* gaseous WH3, name: tungsten trihydride: ωB97M-V//ωB97X-D3(BJ) (remark: a ground state's spin is unsure) cation energy change on optimisation from the neutral molecule's geometry (cation isomerises) -0.22 eV
* gaseous Se(OMe)2, name: dimethoxoselenium: ωB97M-V//ωB97X-D3(BJ) energy change on structural relaxation of the cation after vertical ionization -0.46 eV
* gaseous Y(NH2)3, name: triamidoyttrium: ωB97M-V//ωB97X-D3(BJ) energy change on structural relaxation of the cation after vertical ionization -0.67 eV
* gaseous ZnH(iPr), name: hydrido(isopropyl)zinc: ωB97M-V//ωB97X-D3(BJ) energy change on structural relaxation of the cation after vertical ionization -0.59 eV
* gaseous As(iPr)Cl2, name: dichloro(isopropyl)arsine: ωB97M-V//ωB97X-D3(BJ) energy change on structural relaxation of the cation after vertical ionization -0.45 eV
* gaseous BF(NH3), name: amminefluoroboron: ωB97M-V//ωB97X-D3(BJ) energy change on structural relaxation of the cation after vertical ionization -2.50 eV
* gaseous TiBr2, name: titanium dibromide: ωB97M-V//ωB97X-D3(BJ) energy change on structural relaxation of the cation after vertical ionization -0.33 eV
* gaseous RhF(CO)2, name: dicarbonylfluororhodium: ωB97M-V//ωB97X-D3(BJ) energy change on structural relaxation of the cation after vertical ionization -0.31 eV, ΔE for anion relaxation from the neutral equilibrium structure -0.41 eV